First-principles data

amorphous InGaZnO_x (In/Ga/Zn molar ratio 3/2/1), O atom (neighbours Ga at 1.86 Å (which has 5 O), In at 2.10 Å (6 O), In at 2.12 Å (6 O)), defect-free, quenched sample 7, 1 eV broadening, energy scale calibrated to ZnO's measured peak; r2SCAN with a full core hole (remark: such values missed their lab check; a learned potential made the glass); O K-edge absorption onset at a cross section of 0.25 Mb: 531.93 eV; normalized first moment of the O K-edge XAS spectrum over 528–548 eV: 538.61 eV; energy position of peak 1 of 3 in the O K-edge X-ray absorption near-edge structure: 533.4 eV; energy of the 2nd of 3 maxima in the oxygen K-edge X-ray absorption spectrum: 534.7 eV; hν at O K-edge XAS peak 3 of 3: 540.0 eV
HfO2 in Pca21, Ti atom occupying a Hf lattice site, charge -2, spin 1, about C1 symmetry, nucleus: O with 2 Hf at 2.03 to 2.04 Å and 1 Ti at 2.15 Å, 2.15 Å from the atom with the most spin; r2SCAN on HSE06 geometries (remark: the electron may be partly the host's own; in a test radical the isotropic part was over 25% off the all-electron value); isotropic hyperfine parameter a for ¹⁷O: 1.83 MHz; electron–nuclear dipolar coupling constant T for ¹⁷O (A∥ = A_iso + 2T): 0.24 MHz
α-In2Se3-type monolayer of AlGaSe2Te with Se-Al-Te-Ga-Se stacking from the bottom, the polar form is the one with its fourfold metal below, in a form that is polar, but stacked as AbBaC, on the polar form's lattice; r2SCAN+rVV10 (remark: not checked against measurements; rough, as the gap is nearly or fully closed; the gap closes away from the polar form, so it's sensitive to the k-mesh; the polar form is unstable); ΔE relative to the polar phase: -19.03 meV per 5-atom cell
Cu on Si's site near the interface of pseudomorphic Si0.75Ge0.25 on Si(001), 2.0 Å into the Si0.75Ge0.25 from interface 1, at a site bonded to 4 Si; r²SCAN (remark: one site in one model; shallow levels aren't counted); q(EF = E_VBM), Si0.75Ge0.25: 0.00 e; favored charge state under n-type-limit conditions, EF = EC of Si0.75Ge0.25: -2 e